Computed values

Au1 C2 Rb1 [P4/mmm] by r²SCAN → median energy of optical transitions 5.254 eV
As1 Ba2 Bi1 Cu2 [P-3m1], (2,2) superlattice by vdW-DF2 → density of states N(E) averaged over approximately EF ± 0.4 eV 0.220 states/eV per atom
K2 Na2 Po1 Te1 [P4/nmm], (2,2) superlattice by GGA-PBEsol → heat of formation -0.9 eV per atom
BaSrCu2Ge4 [Amm2], 1 + 1 superlattice by PET-MAD-S 1.6 (machine-learned potential) → mean atomic volume 22 Å3/atom
Co1 Ni1 Pt1 Si3 [R3m] by PET-OMat-S (machine-learned potential) → arithmetic mean of the Voigt and Reuss shear moduli 17.36 GPa, E_VRH 50.12 GPa, C11 185.3 GPa, C12 153.4 GPa, C13 136.8 GPa, C33 145.0 GPa
Pb1 S1 Se1 [P21212], (2,2) superlattice by HSE → density 5.833 g cm⁻³, mean nearest-neighbour (NN) spacing 2.477 Å, a-axis length 5.563 Å, lattice parameter b 7.160 Å, c 9.098 Å, average distance from Se to the nearest atom 2.347 Å
NaLiTi2S4 [P21/m], 2 + 2 superlattice by r2SCAN+rVV10 → heat of formation -1.7 eV per atom
Mg2Hg4S4TeSe [Cm] by r²SCAN → heat of formation -0.6 eV per atom